Simulation summary

the gas-phase abstraction RhCl(PF3)2 + SiCl3 → Rh(PF3)2 + SiCl4 by PW6B95-D3(BJ)//ωB97X-D3(BJ) (remark: the same calculation in ωB97M-V missed its lab check on transition metals' reaction enthalpies) → H(products) − H(reactants) at 298 K -99.5 kJ/mol
alpha-Al2O3 in R-3c, interstitial C, net spin 1 μB at charge -1 and 0 μB at charge -2 by r2SCAN meta-GGA (remark: such barriers missed their lab check, and real ones can be far lower) → classical electron trapping barrier from configuration-coordinate potential energy curves, defect charge -1 before capture 0.03 eV, E<sub>b</sub> (Marcus), electron capture, q = -1 0.06 eV, Marcus-theory energy barrier to hole capture, initial charge -2 1.20 eV
a free-standing (001) film of 2 cation layers cut from tetragonal (P42/nmc) Hf0.5Zr0.5O2, indexed on a 3.6 × 3.6 × 5.2 Å cell, Hf and Zr in alternate planes, with 2 H2O taken up on each face per 26 Å² cell by PBEsol on r2SCAN+rVV10 geometries (remark: the same calculation in r2SCAN+rVV10 missed its lab check; the film left that phase as it relaxed, and what it became depends on the search; the bare film was held to its symmetry) → integral adsorption energy per H<sub>2</sub>O, starting from the uncovered film (negative for exothermic uptake) -1.244 eV
Ge, substitutional nitrogen dopant paired with a substitutional silicon dopant, net spin 0 μB at charge +1 and 1 μB at charge 0 by r2SCAN meta-GGA (remark: one charge would lose its carrier to a band; the carrier changes its orbital on the way; from an extrapolated curve; such barriers missed their lab check, and real ones can be far lower) → Marcus-theory energy barrier to hole capture, initial charge 0 0.11 eV
aqueous acid–base equilibrium [Hf(H<sub>3</sub>SiO<sub>4</sub>)(OH)<sub>3</sub>(H<sub>2</sub>O)<sub>2</sub>] ⇌ H⁺ + [Hf(H<sub>3</sub>SiO<sub>4</sub>)(OH)<sub>4</sub>(H<sub>2</sub>O)]⁻, ligand, in any protonation state: silicate by DLPNO-CCSD(T)/CBS//B3LYP-D4 plus ωB97M-V/SMD solvation with no outer waters and a literature proton hydration energy (remark: the same calculation in ωB97M-V/SMD missed its lab check; the method's mean absolute error on like measurements is 4.4 log units) → pK_a at 25 °C 7.9
Mo atom inserted into amorphous In<sub>2</sub>O<sub>3</sub>, charge 0, mean over cells' lowest sites by r2SCAN meta-GGA (remark: this method missed its lab check; a learned potential made the glass; charge or spin leaves the guest in some cells) → distance between Mo and the closest atom 1.97 Å
BN in F-43m, silicon substituting for boron, charge +1, no free-carrier scattering by PBEsol (partly with r2SCAN force constants) + T-matrix and Boltzmann transport (remark: the same calculation in r2SCAN missed its lab check on dopants that give free carriers; the defect's scattering is probably a little low) → κ<sub>lat</sub>(300 K) at a defect concentration of 1×10¹⁷ cm⁻³ 868 W/m·K, 300 K lattice thermal conductivity at a defect density of 1E18 cm-3 857 W/m·K, k<sub>L</sub> (300 K, defect conc. 1e19 cm⁻³) 779 W/m·K, k<sub>ph</sub> (300 K, defect conc. 1e20 cm⁻³) 524 W/m·K, lattice thermal conductivity κ<sub>L</sub> (300 K, 1e21 defects/cm³) 240 W/m·K
La5RuPb3 in P63/mcm, r2SCAN structure by LAK + Boltzmann transport with a constant mean free path (remark: the same calculation in r2SCAN missed its lab check; the mean Hall coefficient's sign depends on the scattering that is assumed; so anisotropic that a polycrystal's value can lie far from the mean) → ordinary Hall coefficient R<sub>0</sub> at 295 K in a weak field parallel to a (negative for electron-like carriers) -0.331 ×10⁻¹⁰ m³/C, low-field ordinary Hall coefficient R<sub>H</sub> at 295 K for B ∥ c 11.4 ×10⁻¹⁰ m³/C, low-field ordinary Hall constant at 295 K, averaged over field directions (positive if hole-like) 3.58 ×10⁻¹⁰ m³/C
amorphous In-Zn mixed oxide with a molar In-to-Zn ratio of 1:1, Zn atom (bonded to 4 O; 3.38 Å from the defect) at an O vacancy holding one H (charge +1; as H on metal; the missing O was bonded to 1 In and 3 Zn; nearest metals Zn at 1.9 Å, In at 1.9 Å, Zn at 2.1 Å, Zn at 2.6 Å and Zn at 3.3 Å) by r2SCAN meta-GGA (remark: not checked against measurements; a learned potential made the glass; without the cell's charged background, about 0.2 eV higher per unit of positive charge; with the core hole its sign may differ) → initial-state contribution to the Zn 1s binding energy shift from the average over Zn atoms in the defect-free film -0.13 eV, initial-state Zn 1s core-level shift (CLS) from the same atom's binding energy in the pristine structure 0.38 eV
a free-standing (011) film of 4 cation layers cut from polar orthorhombic (Pca21) ZrO2, polar axis c, bare, faces named by its polarization as cut by HSE06 on r2SCAN+rVV10 geometries (remark: not checked against measurements) → energy of the parent bulk crystal relative to the bulk monoclinic (P21/c) phase 62.7 meV per cation
CH adlayer on the N-terminated ε-TaN(10-11) surface, 1.12 nm² cell by optB88-vdW//rev-vdW-DF2 (remark: not checked against measurements) → average formation energy per adsorbed species at 0.9 per square nanometre, relative to CH<sub>4</sub> and H<sub>2</sub> in the gas phase 0.18 eV, average formation energy per adsorbed species at 3.6 per square nanometre, relative to CH<sub>4</sub> and H<sub>2</sub> in the gas phase 0.21 eV, average formation energy per adsorbed species at 4.5 per square nanometre, relative to CH<sub>4</sub> and H<sub>2</sub> in the gas phase 0.63 eV, average formation energy per adsorbed species at 5.4 per square nanometre, relative to CH<sub>4</sub> and H<sub>2</sub> in the gas phase 0.95 eV, average formation energy per adsorbed species at 7.1 per square nanometre, relative to CH<sub>4</sub> and H<sub>2</sub> in the gas phase 1.33 eV, average formation energy per adsorbed species at 8.9 per square nanometre, relative to CH<sub>4</sub> and H<sub>2</sub> in the gas phase 1.58 eV
low quartz (SiO<sub>2</sub>), rhenium substituting for silicon, net spin 4 μB at charge -1 and 3 μB at charge -2, in a metastable form at charge -2 by DD-r2SCAN (remark: the spin is unsure) → generalized coordinate change ΔQ, charge states -1/-2 10.12 amu^½ Å, largest single-atom relaxation between charge states -1 and -2 0.85 Å